formula, functional, result
rhombohedral GaF3(01-12)/monoclinic InTaO4(010) interface, r²SCAN+rVV10 with HSE06 band edges, band offset VBM(GaF3) − VBM(InTaO4) -2.62 eV; band offset CBM(GaF3) − CBM(InTaO4) -0.216 eV
monoclinic BiVO4(010)/tetragonal Ba2ZrS4(001) interface, r²SCAN+rVV10 with HSE06 band edges, band offset VBM(BiVO4) − VBM(Ba2ZrS4) -1.08 eV; band offset CBM(BiVO4) − CBM(Ba2ZrS4) 0.700 eV
tetragonal PtS(101)/tetragonal CuBS2(110) interface, r²SCAN+rVV10 with HSE06 band edges, band offset VBM(PtS) − VBM(CuBS2) 0.274 eV; band offset CBM(PtS) − CBM(CuBS2) -0.895 eV
orthorhombic SrHfO3(101)/orthorhombic LaAsTe(001) interface, r²SCAN+rVV10 with HSE06 band edges, band offset VBM(SrHfO3) − VBM(LaAsTe) -4.14 eV; band offset CBM(SrHfO3) − CBM(LaAsTe) 1.15 eV